When lacunar spinel Mo4GaSe8 (+0.8% biaxial strain in the (001) plane) is calculated with GGA-PBEsol (remark: doubtful: the smearing may have much effect on the result), the spin polarisation of the electronic states near the Fermi level is -20.68 % and the maximum local spin moment is 0.169 μ_B.

When a nanosheet of vanadium(IV) sulfide (VS2) (-1.5% uniaxial strain in its plane, at right angles to a shortest lattice vector) is calculated with GGA-PBEsol, the spin polarisation of the electronic states near the Fermi level is -6.07 %, the maximum local spin moment is 0.666 μ_B, the strain-induced change in total energy is 2.027 meV/atom and the 2D uniaxial stress σ (positive in tension) is -1.474 N/m.

We ran GGA-PBEsol on intermetallic Co2Ni3Cu3 (P4mm) (+2% biaxial strain in the (110) plane, other dimensions held) and found that its spin polarisation of the electronic states near the Fermi level is -66.93 % and its average in-plane stress (tensile positive) is 7.547 GPa.

When CaCu5-type LaNi5 (P6/mmm) (-1.5% biaxial strain in the (11-20) plane) is calculated with GGA-PBEsol, the spin polarisation of the electronic states near the Fermi level is -15.96 %, the maximum local spin moment is 0.269 μ_B, the strain-induced change in total energy is 5.248 meV/atom and the average in-plane stress (tensile positive) is -3.813 GPa.

We ran DFT-LDA on B20 manganese silicide (-1.6% uniaxial strain along [111]) and found that its spin polarisation of the electronic states near the Fermi level is -4.94 %, its maximum local spin moment is 0.537 μ_B, its strain-induced change in total energy is 3.603 meV/atom and its uniaxial stress (+ tensile, − compressive) is -6.412 GPa. In the lab, unstrained MnSi (B20, P213) shows an ordered moment of 0.4 μB (for Mn, approximate, low-temperature helical phase).

We ran DFT-LDA on spinel dicobalt silicate (+3% biaxial strain in the (001) plane, other dimensions held) and found that its spin polarisation of the electronic states near the Fermi level is -99.86 % and its maximum local spin moment is 2.607 μ_B. Measurements on unstrained Co2SiO4 (olivine, Pnma) find an ordered moment of 3.86 μB (single crystal, for Co, 2.5 K, Co1 site (0,0,0), total moment, single-crystal neutron diffraction).

When intermetallic IrRh2Co9 (P-62m) (+2.25% biaxial strain in the (0001) plane, other dimensions held) is calculated with DFT-LDA, the spin polarisation of the electronic states near the Fermi level is -25.46 % and the maximum local spin moment is 1.729 μ_B.

When MoVN2 (P4/mmm) is calculated with GGA-PBEsol (remark: doubtful), the spin polarisation of the electronic states near the Fermi level is 8.42 % and the maximum local spin moment is 0.271 μ_B.

We ran DFT-LDA on CrMnV2O8 (C2/m) (-1% biaxial strain in the (001) plane) and found that its spin polarisation of the electronic states near the Fermi level is 34.74 %, its maximum local spin moment is 3.343 μ_B, its strain-induced change in total energy is 1.881 meV/atom and its average in-plane stress (tensile positive) is -2.433 GPa.

When intermetallic Cr2CoGa (Fm-3m) is calculated with GGA-PBE, the spin polarisation of the electronic states near the Fermi level is 60.68 %.

We ran GGA-PBEsol on titanium vanadium oxide (Ti3VO6) (R3) (+2.25% uniaxial strain along [11-20], other dimensions held) (remark: doubtful: the average over energy may be far from the value at the Fermi level itself, and can even change the other way) and found that its spin polarisation of the electronic states near the Fermi level is -44.55 %.

We ran GGA-PBE on vanadium niobium oxide (VNbO4) (I-4m2) (remark: doubtful: differences from other cells or methods may come from unequal k-meshes, smearings or other settings) and found that its spin polarisation of the electronic states near the Fermi level is 89.47 %.

We ran GGA-PBEsol on Ba2FeMoSe6 (I4/m) (remark: doubtful) and found that its spin polarisation of the electronic states near the Fermi level is -67.09 % and its maximum local spin moment is 2.545 μ_B.

We ran GGA-PBEsol on Mg4CePtAg2 (R-3m) (-1% uniaxial strain along [11-20]) and found that its spin polarisation of the electronic states near the Fermi level is 63.14 %, its maximum local spin moment is 0.785 μ_B, its strain-induced change in total energy is 0.406 meV/atom and its uniaxial stress (+ tensile, − compressive) is -0.558 GPa.

When cobalt boride (Co4B3) (C2/c) (at 10 GPa) is calculated with rev-vdW-DF2, the spin polarisation of the electronic states near the Fermi level is -3.58 % and the maximum local spin moment is 0.047 μ_B.

When Mn3Co6Ga2Si (P-3m1) is calculated with DFT-LDA (remark: doubtful: the average over energy may be far from the value at the Fermi level itself, and can even change the other way), the spin polarisation of the electronic states near the Fermi level is 58.22 %.

When Cl2 Mn1 S4 Sc2 (I4/mmm) (+0.75% shear strain between [110] and [001]) is calculated with PW91 (remark: doubtful: the average over energy may be far from the value at the Fermi level itself, and can even change the other way), the spin polarisation of the electronic states near the Fermi level is 89.94 %.

When cubic SrRuO3 (Pm-3m) is calculated with GGA-PBEsol, the spin polarisation of the electronic states near the Fermi level is 9.15 %.

When manganese cobalt silicide (MnCoSi) (Pnma) is calculated with DFT-LDA, the spin polarisation of the electronic states near the Fermi level is 1.21 % and the maximum local spin moment is 1.971 μ_B. In experiments on it, the ordered moment is 2.6 μB (TiNiSi type, for Mn).

We ran vdW-DF-cx on a nanosheet of titanium zirconium bismuth bromide (TiZrBi2Br2) and found that its spin polarisation of the electronic states near the Fermi level is 9.91 % and its maximum local spin moment is 0.359 μ_B.

We ran MS2 on SrBeTiPb2 (P4/nmm) (+1.5% biaxial strain in the (001) plane, other dimensions held) and found that its spin polarisation of the electronic states near the Fermi level is 22.11 %.

When rock-salt CrN (Fm-3m) is calculated with DFT-LDA (remark: not the ground state; doubtful), the spin polarisation of the electronic states near the Fermi level is 13.32 %.

When beta-cobalt metal is calculated with GGA-PBE (remark: doubtful), the spin polarisation of the electronic states near the Fermi level is -72.81 %.

We ran GGA-PBEsol on intermetallic TaFe2 (Fd-3m) (on the lattice of ZrFe2) and found that its spin polarisation of the electronic states near the Fermi level is -36.36 % and its maximum local spin moment is 1.634 μ_B.

When intermetallic RuAg (Cmmm) is calculated with GGA-PBE (remark: doubtful), the spin polarisation of the electronic states near the Fermi level is 5.48 %.

When C2 Cu1 N2 Se2 (P-1) is calculated with PBE+D3(BJ) (remark: doubtful), the spin polarisation of the electronic states near the Fermi level is -19.49 %.

We ran GGA-PBE on hafnium titanium vanadium sulfide (HfTi2VS8) (P2/m) and found that its spin polarisation of the electronic states near the Fermi level is 55.99 % and its maximum local spin moment is 1.231 μ_B.

We ran optB86b-vdW on intermetallic V3PdHg8 (P4/mmm) (on the lattice of V3PdZn8) and found that its spin polarisation of the electronic states near the Fermi level is 5.29 % and its maximum local spin moment is 1.544 μ_B.

We ran PW91 on strontium scandium rhenium oxide (Sr2ScReO6) (Fm-3m) (+2.25% biaxial strain in the (001) plane) (remark: doubtful) and found that its spin polarisation of the electronic states near the Fermi level is 36.00 % and its maximum local spin moment is 0.565 μ_B.

We ran GGA-PBEsol on intermetallic CeAuSn (P63mc) and found that its spin polarisation of the electronic states near the Fermi level is 92.89 % and its maximum local spin moment is 0.859 μ_B.

When In1 O2 Se2 V1 (P-6m2) is calculated with PBE+D3(BJ), the spin polarisation of the electronic states near the Fermi level is -39.65 % and the maximum local spin moment is 0.424 μ_B.

When vanadium germanide (VGe3) (Pm-3n) (+0.75% uniaxial strain along [111]) is calculated with GGA-PBE (remark: doubtful), the spin polarisation of the electronic states near the Fermi level is -37.11 %.